When a C atom (bonded to H, 2 C and Ru; one of 5 alike) of intact adsorbed RuCpEt(CO)2 on bare W(110) surface (coverage 0.88 per nm²) is calculated with RPBE ΔSCF on r2SCAN+rVV10 geometries (remark: its lab check passed, but had no case like this; a charge-transfer final state, so the main line may lie higher), the core-level C 1s binding energy (from the Fermi level, calibrated to one measured line) is 284.90 eV.
When C on Si's site near the interface of nitrided SiO2 on the polar faces of 4H-SiC (0.9 Å into the amorphous SiO2 from interface 2, the C face, (000-1), of 4H-SiC against nitrided SiO2, at a site bonded to 1 C + 3 O) is calculated with HISS (remark: one site in one model; shallow levels aren't counted; includes a wider rearrangement of the stack), the stable charge with the Fermi level at the VBM of 4H-SiC is 2 e and the stable charge with the Fermi level at the CBM of 4H-SiC is 0.00 e.
We ran r2SCAN+rVV10 on the band of the antisymmetric Si-O stretch of O bonded to two Si (one mode per cell) at the reacting site after the step O-SiMe3* + Si2Cl6 → O-Si(SiCl3)Cl2* + SiMe3Cl (earlier: SiMe3(NMe2) binds at O-H and loses NMe2 as HNMe2; SiCl3 = trichlorosilyl) on OH-terminated α-cristobalite SiO2(101) with 4.9 single Si-OH groups per nm² (1.6 nm² cell) (remark: not checked against measurements; the product may have lower forms) and found that its infrared intensity (per cell, field normal to the surface) is 380 km/mol.
We ran DFT (r2SCAN) on an O atom (bonded to 1 In and 2 Ga; 2.55 Å from the defect) at interstitial H (charge -1; as H on metal; nearest metals In at 1.9 Å, In at 1.9 Å, Ga at 3.2 Å, Ga at 3.3 Å and Ga at 3.3 Å) in a-In–Ga–Zn–O with cation ratio In:Ga:Zn = 3:1:1 (remark: not checked against measurements; a learned potential made the glass; usually not the lowest form at this charge; without the cell's charged background, about 0.2 eV higher per unit of positive charge; with the core hole its sign may differ) and found that its initial-state O 1s binding-energy shift (relative to its element's mean in the defect-free film) is -0.23 eV and its initial-state O 1s binding-energy shift (relative to the same atom without the defect) is -0.25 eV.